a-In–Ga–Zn–O with cation ratio In:Ga:Zn = 1:3:6, O atom (bonded to 2 Ga and 1 Zn; 3.96 Å from the defect) (the lower in coupling of 2 such) at interstitial H (charge -1; as a hydroxyl; nearest metals Ga at 2.5 Å, Zn at 2.5 Å, In at 3.0 Å, In at 3.0 Å and Ga at 3.0 Å) / r²SCAN (remark: such values missed their lab check; a learned potential made the glass; it may ionize in a larger cell; metals trap two of the electrons, and in HSE06 such forms are almost never as stable as charge +1) / ¹⁷O quadrupolar coupling constant C_Q 5.43 MHz / asymmetry parameter η of the electric field gradient tensor 0.61
amorphous In-Ga-O with In:Ga = 3:1, O atom (bonded to 3 In and 1 Ga at 1.87 to 2.38 Å), pristine structure from quench run 8 / r²SCAN (remark: such values missed their lab check; a learned potential made the glass) / ¹⁷O quadrupolar coupling constant C_Q 4.35 MHz / asymmetry parameter η of the electric field gradient tensor 0.22
amorphous Ga-Zn-O with Ga:Zn = 2:1, O atom (bonded to 3 Ga; 3.31 Å from the defect) at an O vacancy holding two H (charge 0; as two H on metals; the missing O was bonded to 2 Ga and 2 Zn; nearest metals Ga at 2.2 Å, Ga at 2.4 Å, Zn at 2.5 Å, Zn at 2.6 Å and Ga at 3.6 Å) / r²SCAN (remark: such values missed their lab check; a learned potential made the glass) / ¹⁷O quadrupolar coupling constant C_Q 5.51 MHz / asymmetry parameter η of the electric field gradient tensor 0.15
a-In–Ga–Zn–O with cation ratio In:Ga:Zn = 10:1:1, O atom (bonded to 3 In and 1 Zn; 3.37 Å from the defect) at an O vacancy holding one H (charge +1; as H on metal; the missing O was bonded to 4 In; nearest metals In at 2.0 Å, In at 2.5 Å, In at 2.6 Å, In at 3.4 Å and In at 4.2 Å) / HSE06 on r²SCAN geometries (remark: such values missed their lab check; a learned potential made the glass) / ¹⁷O quadrupolar coupling constant C_Q 5.08 MHz